Simulation summary

compound, system, theory, remark, thermochemical reaction threshold ΔE(0 K) [eV]
gas-phase dissociative ionization e⁻ + AuMe(N2) → Au(N2) + CH3⁺ + 2 e⁻, -, ωB97M-V//ωB97X-D3(BJ), "not checked against measurements; a ligand is only loosely held, with no true bond", 12.82
the gas-phase dissociative ionization e⁻ + InH3(CO) → InH3⁺ (as loosely held pieces) + CO + 2 e⁻, -, CCSD(T)//ωB97X-D3(BJ), not checked against measurements, 9.84
gas-phase dissociative electron attachment e⁻ + Si(O)Me2 → SiMe2⁻ + O, -, PBE0-D3(BJ)//ωB97X-D3(BJ), not checked against measurements, 5.93
gas-phase ion-pair formation e⁻ + SiEt(OMe)2 → SiEt(OMe)⁺ + OCH3⁻ + e⁻, -, B2GP-PLYP-D3(BJ)//ωB97X-D3(BJ), not checked against measurements, 9.53
the gas-phase dissociative electron attachment e⁻ + HfCl2(OtBu) → HfCl2 + OtBu⁻, -, PBE0-D3(BJ)//ωB97X-D3(BJ), not checked against measurements, 3.68
gas-phase ion-pair dissociation e⁻ + N2H → NH⁻ + N⁺ + e⁻, parent molecule: diazenyl radical, ωB97M-V//ωB97X-D3(BJ), not checked against measurements; the neutral has a lower form, 20.28
"dissociative (e,2e) reaction of gas-phase LaCl3(PH3) leading to neutral LaCl2(PH3) and the Cl⁺ ion", -, CCSD(T)//ωB97X-D3(BJ), not checked against measurements, 18.38
the gas-phase ion-pair formation e⁻ + Be(OH) → Be⁺ + OH⁻ + e⁻, -, B2GP-PLYP-D3(BJ)//ωB97X-D3(BJ), not checked against measurements, 11.88
dissociative attachment process e + SnH2I2 → I + SnH2I⁻ in the gas phase, -, ωB97M-V//ωB97X-D3(BJ), not checked against measurements, -0.11
gas-phase ion-pair formation e⁻ + InCl2(OtBu) → InCl(OtBu)⁺ + Cl⁻ + e⁻, -, r2SCAN-D4//ωB97X-D3(BJ), not checked against measurements, 7.51
the gas-phase dissociative electron attachment e⁻ + SF3Cl → SF2Cl⁻ + F, -, B2GP-PLYP-D3(BJ)//ωB97X-D3(BJ), not checked against measurements, 0.16
the gas-phase ion-pair formation e⁻ + Pd(allyl)(NH2) → Pd(allyl)⁺ + NH2⁻ + e⁻, -, CCSD(T)//ωB97X-D3(BJ), not checked against measurements, 8.64
"dissociative electron ionisation of an isolated ReBr3 molecule into ReBr2⁺, atomic bromine and 2 outgoing electrons", -, r2SCAN-D4//ωB97X-D3(BJ), not checked against measurements, 11.43
the gas-phase dissociative electron attachment e⁻ + In(Me-amd) → In + Me-amd⁻, "Me-amd: N,N'-dimethylacetamidinato", PBE0-D3(BJ)//ωB97X-D3(BJ), not checked against measurements, 1.56
gas-phase dissociative electron attachment e⁻ + MoOCl(OMe) → MoOCl⁻ + OCH3, -, CCSD(T)//ωB97X-D3(BJ), not checked against measurements; some of this molecule's thresholds have a large triples correction; a ground state's spin is unsure, 2.63
dissociative ionization of gaseous Mo(CO)(N2) by electron impact to give Mo(N2) + CO⁺ + 2 e⁻, -, PBE0-D3(BJ)//ωB97X-D3(BJ), "not checked against measurements; a ground state's spin is unsure; a ligand is only loosely held, with no true bond", 15.42
gas-phase dissociative ionization e⁻ + phenol → Ph⁺ + OH + 2 e⁻, -, ωB97M-V//ωB97X-D3(BJ), -, 12.86
"dissociative electron ionisation of an isolated GeF4(PH3) molecule into GeF3(PH3)⁺, atomic fluorine and 2 outgoing electrons", -, B2GP-PLYP-D3(BJ)//ωB97X-D3(BJ), not checked against measurements, 12.11
gas-phase dissociative electron attachment e⁻ + WEtCl5 → WCl5 + C2H5⁻, -, B2GP-PLYP-D3(BJ)//ωB97X-D3(BJ), not checked against measurements, 1.43
gas-phase dissociative electron attachment e⁻ + SiH2Me → SiH2 + CH3⁻, -, r2SCAN-D4//ωB97X-D3(BJ), not checked against measurements, 3.05
gas-phase dissociative electron attachment e⁻ + ZrCl(OMe) → Zr(OMe)⁻ + Cl, -, CCSD(T)//ωB97X-D3(BJ), not checked against measurements; a ground state's spin is unsure, 4.66
gas-phase dissociative electron attachment e⁻ + Ni(MeCp)F → Ni(MeCp) + F⁻, -, r2SCAN-D4//ωB97X-D3(BJ), not checked against measurements, 2.31
the gas-phase dissociative electron attachment e⁻ + Rh(NH2)(chd) → Rh(chd)⁻ + NH2, "chd: 1,3-cyclohexadiene", r2SCAN-D4//ωB97X-D3(BJ), not checked against measurements, 3.03
dissociative attachment process e + IrH2F → H + IrHF⁻ in the gas phase, -, CCSD(T)//ωB97X-D3(BJ), not checked against measurements, 0.56
the gas-phase dissociative ionization e⁻ + PClBr2 → PClBr + Br⁺ + 2 e⁻, -, CCSD(T)//ωB97X-D3(BJ), not checked against measurements, 14.21
the gas-phase ion-pair formation e⁻ + Zn(SiMe3) → Zn⁺ + SiMe3⁻ + e⁻, -, ωB97M-V//ωB97X-D3(BJ), not checked against measurements, 9.11
gas-phase dissociative electron attachment e⁻ + Co(allyl)(CO) → Co(allyl)⁻ + CO, -, r2SCAN-D4//ωB97X-D3(BJ), not checked against measurements; a ground state's spin is unsure, 1.55
gas-phase ion-pair formation e⁻ + IrCp(CO)(NCMe) → IrCp(NCMe)⁻ + CO⁺ + e⁻, NCMe: acetonitrile, ωB97M-V//ωB97X-D3(BJ), not checked against measurements, 16.17
dissociative attachment process e + ZrCl(OH) → Cl + Zr(OH)⁻ in the gas phase, -, ωB97M-V//ωB97X-D3(BJ), not checked against measurements; a ground state's spin is unsure, 4.69
gas-phase dissociative ionization e⁻ + ZrCl4(SMe2) → ZrCl3(SMe2)⁺ + Cl + 2 e⁻, -, r2SCAN-D4//ωB97X-D3(BJ), not checked against measurements, 10.81
"dissociative (e,2e) reaction of gas-phase WOI leading to neutral WO and the I⁺ ion", -, PBE0-D3(BJ)//ωB97X-D3(BJ), "not checked against measurements; includes a large, rough spin-orbit shift; a ground state's spin is unsure", 13.72
"dissociative (e,2e) reaction of gas-phase (SiF3)2O leading to neutral SiF3OSiF2 and the F⁺ ion", parent molecule: hexafluorodisiloxane, r2SCAN-D4//ωB97X-D3(BJ), not checked against measurements, 24.38